Formula; Case; Functional; Remark; Result
Si0.5Ge0.5(100)-(2×1), with one H on each dimer atom, then modified (H replaced by F: 3.3 per nm²); recoil ejection of F from the surface, outermost F atom with 1 F-Si bond to the surface, recoil along the outward surface normal, 1.22 nm² cell, 0 K; r²SCAN molecular dynamics; not checked against measurements; "minimum recoil energy for ejection 6.68 eV; recoil threshold energy normalised by the frozen-atom removal energy 1.14"
vapor-phase elimination of atomic Cl from MnCl(CO)3 to give Mn(CO)3; -; PBE0-D3(BJ)//ωB97X-D3(BJ); not checked against measurements; 0 K bond dissociation energy 3.93 eV
interstitial H2O (molecular or as 2 OH) in a-In-Ga-Zn-O with In:Ga:Zn = 2:1:2; at a site beside a void where it rests at charge 0 as two hydroxyls, with O bonded to Zn at 1.90 Å, In at 2.18 Å, and O bonded to Zn at 2.06 Å, Zn at 2.16 Å, Zn at 2.22 Å; HSE06 (relaxed in HSE06); "a learned potential made the glass; not checked against measurements, and a related check on crystals missed; one site in one model; includes a lasting rearrangement of the glass"; relative energy of the two-OH form (intact molecule taken as zero) -0.20 eV
rutile TiO2 codoped with 1 Bi_Ti and 1 Ta_Ti per 8 f.u.; stress-free Cm structure, most stable atomic arrangement found, ideal rutile cell setting (a ≤ b); DFT (LDA); the same calculation in PBEsol on the r2SCAN+rVV10 structure missed its lab check; "electronic dielectric constant along a 6.79; high-frequency dielectric constant along b 6.79; high-frequency dielectric constant along c 8.05"
wurtzite AlN with 16.7% Mg and 16.7% Zr on the cation sublattice; film orientation (0001), +2% biaxial strain, Al32Mg8Zr8N48 simulation cell, one quasi-random structure; DFT (LDA); the same calculation in HSE06 missed its lab check; calculated energy band gap (counting any defect levels) 1.72 eV
ferroelectric orthorhombic hafnia; oxygen-hydrogen pair (O_{i}–H_{i}), charge 0, spin 1/2, about C1 symmetry, nucleus: O with 2 O at 2.05 to 2.29 Å and 3 Hf at 2.08 to 2.22 Å, part of the defect and with the most spin; r²SCAN on HSE06 geometries; "this charge is never the stable one; the electron may be partly the host's own"; "¹⁷O nuclear quadrupole coupling e²Qq/h -7.74 MHz; site spin magnetisation (Voronoi-cell integration) 0.530 electrons"
single I atom adsorbed on a suspended h-BN monolayer; -; DFT-HSE06; "lacks dispersion, which matters here; such sites, shapes and spins missed their lab check"; "nearest-neighbor distance of the I atom (to B) in the -1 charge state 3.50 Å; QB(I) at q = -1 -0.91 e"
2H-aluminum nitride; nitrogen–aluminum divacancy (V_{N}–V_{Al}), charge state 0; DFT-r2SCAN; -; "average partial charge from Bader analysis of 2 nitrogen atoms 3.2 Å away from the defect center -2.40 e; average partial charge from Bader analysis of 2 aluminum atoms 3.6 Å away from the defect center 2.40 e; average partial charge from Bader analysis of 2 aluminum atoms 3.9 Å away from the defect center 2.40 e; N Bader charge (one atom, 3.9 Å from the defect center) -2.40 e; N Bader charge (one atom, 5.2 Å from the defect center) -2.43 e"
free-standing (111) slab of polar orthorhombic (Pca21) ZrO2 with 2 cation layers; bare slab, polar direction along c; r²SCAN+rVV10; not checked against measurements; "average M–O_2c bond length on the positive polar face 2.01 Å; average Bader charge of 2-fold coordinated O on the positive polar surface -1.27 e; average M–O_3c bond length on the positive polar face 2.17 Å; average Bader charge of 3-fold coordinated O on the positive polar surface -1.34 e; average M–O_4c bond length on the positive polar face 2.23 Å; average Bader charge of 4-fold coordinated O on the positive polar surface -1.35 e"
low-density a-InGaZnO4 (ρ = 5.53 g/cm³); "Zn atom (neighbours O at 1.89, 1.89 and 1.91 Å; nearest metal Ga at 2.99 Å; 2.59 Å from the defect) at an O vacancy (charge +2; the missing O was bonded to 2 In and 1 Zn; nearest metals In at 2.2 Å, In at 2.4 Å, Zn at 2.6 Å, Zn at 3.7 Å and Zn at 3.7 Å)"; LAK on r²SCAN geometries; "such values missed their lab check; a learned potential made the glass"; "⁶⁷Zn quadrupolar coupling constant C_Q 54.9 MHz; quadrupole asymmetry parameter η 0.03"
tetragonal P42/nmc ZrO2 with Y substituting 18.8% of the cation sites and charge-compensating vacancies on 4.69% of the O sites; fully relaxed, single Zr26Y6O61 SQS; DFT-r2SCAN; "the tetragonal cell is distorted, and is tetragonal only on average; nearer to cubic than to tetragonal"; average high-frequency dielectric constant ε∞ 4.83
single Mo adatom on the Mo_0.75Ag_0.25 surface alloy on Mo(110) (alloyed in the top layer only); -; r²SCAN+rVV10; the added element's arrangement is assumed; "shortest interatomic distance to Mo at the equilibrium adsorption site (lowest in energy) 2.37 Å; Δz from the clean surface's topmost atom, at the most stable binding site 1.32 Å; q_Bader at the most stable adsorption site -0.02 e; absolute value of the Hirshfeld-projected spin moment on the adatom, most stable site 0.00 μ_B"
amorphous oxide with a metal composition of In:Ga:Zn = 1:1:4; "O atom (bonded to 4 Zn; 3.59 Å from the defect) at an O vacancy holding one H (charge -1; as H on metal; the missing O was bonded to 2 Ga and 1 Zn; nearest metals Ga at 1.8 Å, Zn at 1.9 Å, Ga at 2.7 Å, Ga at 3.1 Å and Ga at 3.4 Å)"; DFT-r2SCAN; "such values missed their lab check; a learned potential made the glass; it may ionize in a larger cell; metals trap two of the electrons, and in HSE06 such forms are almost never as stable as charge +1; the sign means little, as η is near 1"; "electric quadrupole coupling constant C_Q of the O-17 nucleus 2.60 MHz; quadrupole asymmetry parameter η 0.98"
hydroxylated (101) face of α-cristobalite SiO2 with 4.9 OH nm⁻² present as single silanols; band of the scissor of CH2 bonded to C and Si (one mode per cell) at the reacting site after the step O-H* + Si(nPr)Cl3 → O-Si(nPr)Cl2* + HCl, cell area 1.6 nm²; DFT-PBEsol; "such values missed their lab check in r2SCAN+rVV10; the product may have lower forms"; harmonic vibrational wavenumber ν̃ 1361 cm-1
isolated system of one neutral copper atom and one neutral lead atom; spin-polarized (unrestricted), lowest state found; scalar-relativistic r²SCAN; -; "total spin squared ⟨S²⟩ at an interatomic distance of 1.4 Å 3.76; total spin squared ⟨S²⟩ at an interatomic distance of 1.5 Å 3.76; total spin squared ⟨S²⟩ at an interatomic distance of 1.6 Å 0.75; total spin squared ⟨S²⟩ at an interatomic distance of 1.8 Å 0.75; total spin squared ⟨S²⟩ at an interatomic distance of 2 Å 0.75; total spin squared ⟨S²⟩ at an interatomic distance of 2.2 Å 0.76"
F/Si(100)-(2×1) (two F per dimer, one on each atom); one impact of a neutral 5 eV Cl atom, incident along the normal, on a line that passes 1.31 Å from Si 2.5 Å below the top and 0.63 Å from Si 3.9 Å below the top, slab at 0 K; PBEsol on r²SCAN geometries; "not checked against measurements; one trajectory, not a mean"; lasting energy change (of the relaxed slab holding the Cl and whatever left it, at rest, over the untouched slab and the free projectile) -2.48 eV
bare Co(0001) slab; "reaction MoCl5 → MoCl4* + Cl* at a full inhibitor layer of 3-hexyne (bound by hexyne → C6H9* + ½ H2; 3.4 per nm²), surface cell area 1.47 nm², p = 10 Pa"; transition-state theory on r²SCAN+rVV10; "not checked against measurements; a product has no bond to the surface, and might desorb; each molecule is taken to wait as the bound ion; from a constrained structure, not a true saddle; the adsorbed precursor is ionized, so this holds only at about one per cell; the product can fall back, so it assumes a further step that takes 1 s; with estimated vibrations"; "common logarithm of the net per-site reaction rate in s⁻¹ at 250 °C, competition from other reactions ignored 0.5; common logarithm of the net per-site reaction rate in s⁻¹ at 400 °C, competition from other reactions ignored -0.3; common logarithm of the net per-site reaction rate in s⁻¹ at 550 °C, competition from other reactions ignored -2.6"
cleavage of iodine from surface-bound SiI3N(CH3)2, with SiI2N(CH3)2 and I both staying adsorbed, on C54-TiSi2(111) terminated by silicon; -; harmonic transition-state theory on r²SCAN+rVV10//rev-vdW-DF2; the same calculation in rev-vdW-DF2 missed its lab check on barriers; "log10 kf(200 °C) in s⁻¹ 8.1; log10 kf(300 °C) in s⁻¹ 8.8; log10 kf(400 °C) in s⁻¹ 9.3; log10 of the backward rate constant in site⁻¹ s⁻¹ at 300 °C and unit coverages -1.7; log10 of the reaction probability per incident gas molecule at 300 °C -2.4"
the gas-phase dissociation GeH2(NMe3)⁻ (in loosely held pieces) → GeH2⁻ + NMe3; -; ωB97M-V//ωB97X-D3(BJ); not checked against measurements; reaction energy for dissociation at 0 K 0.19 eV
defect complex of an oxygen vacancy and an added fluorine atom near the a-Al2O3/a-InGaZnO4 heterointerface; 5.1 Å deep in a-Al2O3, measured from interface 1; DFT-r2SCAN; "one site in one model; a nearby site is lower; a lower state of another sort isn't counted; a lower structure may be missing; not checked against measurements"; "binding energy (positive if bound) relative to interstitial F 4.2 Å into the amorphous Al2O3, Fermi level at the VBM of amorphous InGaZnO4 2.35 eV; F binding energy relative to interstitial F 4.2 Å into a-Al2O3, positive if bound, EF at midgap of a-InGaZnO4 2.35 eV; F binding energy relative to interstitial F 4.2 Å into a-Al2O3, positive if bound, EF at the CBM of a-InGaZnO4 2.35 eV"
CH3C(O)CHC(CH2)O(ads) → CH3C(O)CHCCH2(ads) + O(ads) on Si-terminated PtSi(011) (axes b < a < c); -; rev-vdW-DF2; -; "length of the breaking C-O bond in the transition state 2.31 Å; transition-state imaginary-mode wavenumber with immobile slab atoms, sign dropped 200 cm-1; net QTAIM charge on the adsorbate in the transition state -2.44 e; ZPE(TS) − ZPE(reactant state) -0.07 eV"
wet-etch step in which NH3 in water breaks the Si-O bond of the SiO2 cluster model Si(OSiH3)F2-OSiH3; extra explicit waters: 3, etchant: 1 M, mechanism: associative; ωB97M-V/SMD//B3LYP-D4; this method missed its lab check; "Int3 adduct free energy vs. free reactants (25 °C) 42.2 kJ/mol; ΔG‡ of TS4 (Si–O bond scission) measured from the separated reactants at 25 °C 46.7 kJ/mol; Gibbs free energy of the product complex relative to the separated reactants at 25 °C 23.0 kJ/mol"
wurtzite beryllia; zinc replacing beryllium, charge state -2; PBEsol (partly with r²SCAN force constants) + T-matrix; "not checked against measurements; the defect's scattering is probably a little low; a weak resonance can come from the cell's size"; phonon-scattering resonance frequency f_res 3.5 THz
gas-phase ion-pair formation e⁻ + Ir(C5Me5)(cod) → Ir(cod)⁺ + C5Me5⁻ + e⁻; cod: 1,5-cyclooctadiene; ωB97M-V//ωB97X-D3(BJ); not checked against measurements; thermodynamic threshold energy at 0 K 9.77 eV